Computed values

formula, symmetry, theory, remark, magnetic moment [μB/atom], experiment
CaTl2F4, #55, DFT (r2SCAN), -, 0.00, -
CrGe2O6, #136, DFT-PBE, -, 0.22, -
Fe6AlSi, P4/mmm, DFT (r2SCAN), -, 1.80, "Fe3Al0.5Si0.5 (alloy, Fm-3m): saturation moment per atom = 1.18 μB (spontaneous magnetisation at 300 K, vibrating sample magnetometer)"
Ir2NiTa, #123, DFT (r2SCAN), -, 0.00, -
CsCu2F6, I41/amd, DFT (r2SCAN), -, 0.00, -
FeCsOSe, #46, hybrid DFT (HSE06), -, 0.00, -
ReTl2I6, #225, r²SCAN+rVV10, -, 0.00, -
MnCuAgO4, #10, r²SCAN+U, the magnetic order is undecided, 0.00, -
BaRbI3, #62, DFT (r2SCAN), -, 0.00, -
HgAu2O2, P41212, r²SCAN+rVV10, -, 0.00, -
AlTc3C, #221, DFT (r2SCAN), -, 0.00, -
Sn2Co4FeHf, #166, DFT (r2SCAN), -, 1.00, -
YCa2N2, #59, DFT (r2SCAN), -, 0.00, -
Au2NiCs4O2, #139, DFT-PBE, -, 0.00, -
β-InI3O9, -, r²SCAN+rVV10, -, 0.00, -
AgMg2Li, #225, DFT (r2SCAN), -, 0.00, -